First-principles data

Within B2GP-PLYP-D3(BJ)//ωB97X-D3(BJ), the gas-phase dissociative ionization e⁻ + HfCp(NH2)3 → Hf(NH2)3⁺ + Cp + 2 e⁻ (remark: not checked against measurements) is found to have a thermochemical threshold energy at 0 K of 10.28 eV.
Within PBE0-D3(BJ)//ωB97X-D3(BJ), the gas-phase dissociative ionization e⁻ + Ga(C5Me5)Me2 → Ga(C5Me5)Me + CH3⁺ + 2 e⁻ (remark: not checked against measurements) is found to have a thermochemical threshold energy at 0 K of 12.93 eV.
the gas-phase ion-pair formation e⁻ + (SiMeCl2)2 → CH3SiCl2SiCl2⁻ + CH3⁺ + e⁻ (parent molecule: 1,1,2,2-tetrachloro-1,2-dimethyldisilane) was studied in r2SCAN-D4//ωB97X-D3(BJ) (remark: not checked against measurements), where its thermochemical threshold energy at 0 K equals 11.01 eV.
Within r2SCAN-D4//ωB97X-D3(BJ), the gas-phase dissociative ionization e⁻ + GaMe2(OMe) → GaMe(OMe)⁺ + CH3 + 2 e⁻ (remark: not checked against measurements) is found to have a thermochemical threshold energy at 0 K of 9.61 eV.
Within ωB97M-V//ωB97X-D3(BJ), the ion-pair process e⁻ + SnH$_3$(NiPr$_2$)(g) → SnH$_3$⁻(g) + NiPr$_2$⁺(g, rearranged) + e⁻ (remark: not checked against measurements) is found to have a thermochemical threshold energy at 0 K of 5.73 eV.
the gas-phase dissociative ionization e⁻ + dmp → (CH3)2NCH2CH2 + CH2⁺ + 2 e⁻ (parent molecule: 3-dimethylaminopropyl radical) was studied in r2SCAN-D4//ωB97X-D3(BJ) (remark: not checked against measurements), where its thermochemical threshold energy at 0 K equals 14.55 eV.
the gas-phase dissociative electron attachment e⁻ + SiMeCl2 → SiCl2 + CH3⁻ was studied in r2SCAN-D4//ωB97X-D3(BJ) (remark: not checked against measurements), where its thermochemical threshold energy at 0 K equals 2.26 eV.
Within B2GP-PLYP-D3(BJ)//ωB97X-D3(BJ), the gas-phase ion-pair formation e⁻ + OsOCl3 → OsCl3⁺ + O⁻ + e⁻ (remark: not checked against measurements) is found to have a thermochemical threshold energy at 0 K of 12.70 eV.
the gas-phase dissociative electron attachment e⁻ + Ir(SiH3)(CO)2 → Ir(SiH3)(CO)⁻ + CO was studied in B2GP-PLYP-D3(BJ)//ωB97X-D3(BJ) (remark: not checked against measurements; includes a large, rough spin-orbit shift), where its thermochemical threshold energy at 0 K equals 0.16 eV.
the gas-phase dissociative electron attachment e⁻ + ZrCl(OH)3 → Zr(OH)3 + Cl⁻ was studied in r2SCAN-D4//ωB97X-D3(BJ) (remark: not checked against measurements), where its thermochemical threshold energy at 0 K equals 1.57 eV.
the gas-phase dissociative ionization e⁻ + SeF4 → SeF3 + F⁺ + 2 e⁻ was studied in r2SCAN-D4//ωB97X-D3(BJ) (remark: not checked against measurements), where its thermochemical threshold energy at 0 K equals 21.39 eV.
dissociative electron attachment to gas-phase CuI producing Cu⁻ and I was studied in B2GP-PLYP-D3(BJ)//ωB97X-D3(BJ) (remark: not checked against measurements; includes a large, rough spin-orbit shift), where its thermochemical threshold energy at 0 K equals 1.69 eV.
the gas-phase dipolar dissociation e⁻ + S$_2$F$_2$ → SF⁺ + SF⁻ + e⁻ (parent molecule: disulfur difluoride) was studied in CCSD(T)//ωB97X-D3(BJ) (remark: not checked against measurements), where its thermochemical threshold energy at 0 K equals 11.13 eV.
Within B2GP-PLYP-D3(BJ)//ωB97X-D3(BJ), the gas-phase dissociative ionization e⁻ + Hf(NMe2)3(OEt) → Hf(NMe2)3⁺ + OEt + 2 e⁻ (remark: not checked against measurements; a structure keeps a stray imaginary mode) is found to have a thermochemical threshold energy at 0 K of 10.53 eV.
Within ωB97M-V//ωB97X-D3(BJ), the gas-phase dissociative electron attachment e⁻ + In(allyl)Me2 → InMe2 + allyl⁻ (remark: not checked against measurements) is found to have a thermochemical threshold energy at 0 K of 1.61 eV.
Within r2SCAN-D4//ωB97X-D3(BJ), dissociative electron ionisation of isolated HfF$_4$(PH$_3$) (products: HfF$_4$, PH$_3$⁺, 2 e⁻) (remark: not checked against measurements) is found to have a thermochemical threshold energy at 0 K of 10.08 eV.
Within r2SCAN-D4//ωB97X-D3(BJ), the gas-phase dissociative electron attachment e⁻ + PH2(NHtBu) → PH(NHtBu) + H⁻ (remark: not checked against measurements) is found to have a thermochemical threshold energy at 0 K of 2.35 eV.
Within PBE0-D3(BJ)//ωB97X-D3(BJ), the gas-phase dissociative ionization e⁻ + dmp → (CH3)2NCH2CH2CH⁺ (rearranged) + H + 2 e⁻ (parent molecule: 3-dimethylaminopropyl radical) (remark: not checked against measurements) is found to have a thermochemical threshold energy at 0 K of 8.99 eV.
Within r2SCAN-D4//ωB97X-D3(BJ), the gas-phase dissociative electron attachment e⁻ + Mo(iPrCp)2H → Mo(iPrCp)2 + H⁻ (remark: not checked against measurements) is found to have a thermochemical threshold energy at 0 K of 1.96 eV.
Within r2SCAN-D4//ωB97X-D3(BJ), the gas-phase dissociative electron attachment e⁻ + Ru(OMe)3 → Ru(OMe)2 + OCH3⁻ (remark: not checked against measurements) is found to have a thermochemical threshold energy at 0 K of 1.50 eV.
Within PBE0-D3(BJ)//ωB97X-D3(BJ), dissociative electron attachment to gas-phase GaClI$_2$ yielding Cl⁻ and GaI$_2$ (remark: not checked against measurements) is found to have a thermochemical threshold energy at 0 K of 0.39 eV.
the gas-phase dissociative ionization e⁻ + InH(NMe2)2 → In(NMe2)2 + H⁺ + 2 e⁻ was studied in ωB97M-V//ωB97X-D3(BJ) (remark: not checked against measurements), where its thermochemical threshold energy at 0 K equals 16.47 eV.
Within CCSD(T)//ωB97X-D3(BJ), dissociative electron attachment to gas-phase SeI$_2$ yielding I⁻ and SeI (remark: not checked against measurements) is found to have a thermochemical threshold energy at 0 K of -1.48 eV.
the gas-phase dissociative ionization e⁻ + CrOF → CrO + F⁺ + 2 e⁻ was studied in r2SCAN-D4//ωB97X-D3(BJ) (remark: not checked against measurements), where its thermochemical threshold energy at 0 K equals 23.20 eV.
Within r2SCAN-D4//ωB97X-D3(BJ), the gas-phase ion-pair process e⁻ + SiCl$_3$(NH$_2$) → SiCl$_3$⁺ + NH$_2$⁻ + e⁻ (remark: not checked against measurements) is found to have a thermochemical threshold energy at 0 K of 11.81 eV.
Within r2SCAN-D4//ωB97X-D3(BJ), the HfF$_4$⁻ + PH$_3$ channel of dissociative attachment to HfF$_4$(PH$_3$) in the gas phase (remark: not checked against measurements) is found to have a thermochemical threshold energy at 0 K of -0.02 eV.
Within ωB97M-V//ωB97X-D3(BJ), the gas-phase ion-pair formation e⁻ + Ga(CH2Ph)Cl2 → Ga(CH2Ph)Cl⁺ + Cl⁻ + e⁻ (remark: not checked against measurements) is found to have a thermochemical threshold energy at 0 K of 7.47 eV.
the gas-phase ion-pair formation e⁻ + HfCpCl2 → HfCpCl⁺ + Cl⁻ + e⁻ was studied in r2SCAN-D4//ωB97X-D3(BJ) (remark: not checked against measurements), where its thermochemical threshold energy at 0 K equals 8.24 eV.
Within PBE0-D3(BJ)//ωB97X-D3(BJ), the gas-phase dissociative ionization e⁻ + GeHMe2Cl → GeHMe2⁺ + Cl + 2 e⁻ (remark: not checked against measurements) is found to have a thermochemical threshold energy at 0 K of 11.08 eV.
dissociative ionization of gaseous MoO$_2$(NH$_2$)$_2$ into MoO(NH$_2$)$_2$ + O⁺ + 2 e⁻ by electron impact was studied in CCSD(T)//ωB97X-D3(BJ) (remark: not checked against measurements; a large triples correction; a ground state's spin is unsure), where its thermochemical threshold energy at 0 K equals 20.22 eV.
the gas-phase dissociative ionization e⁻ + InCp → In + Cp⁺ + 2 e⁻ was studied in r2SCAN-D4//ωB97X-D3(BJ) (remark: not checked against measurements), where its thermochemical threshold energy at 0 K equals 11.31 eV.
dissociative ionization of gaseous PbF$_4$ into PbF$_3$ + F⁺ + 2 e⁻ by electron impact was studied in CCSD(T)//ωB97X-D3(BJ) (remark: not checked against measurements), where its thermochemical threshold energy at 0 K equals 20.53 eV.